Computed values

| Formula | Space group | Case | Functional | Result |
|---|---|---|---|---|
| Bi1 F6 Ga1 | R-3, rhombohedral | +0.5% (11-20) biaxial strain | DFT-HSE06 | computed band gap 6.18 eV |
| Be1 S2 Se1 Zn2 | P3m1, trigonal | - | SOGGA11 | average volume per atom 19.2 Å3/atom |